DFT results

Crystal & Symmetry & Case & Theory & Lattice constant a [Å] & Lattice constant c [Å] & Density [g/cm³] & Mean distance to the nearest neighbour [Å] & Shortest distance from Al to its first shell of neighbours [Å] & Longest distance from Al to its first shell of neighbours [Å] \\
\hline
ordered Ga0.75Al0.25P0.25As0.75 & P3m1 & -2% equibiaxial strain in (0001) & DFT-HSE06 & 3.889 & 13.18 & 4.731 & 2.398 & 2.410 & 2.461 \\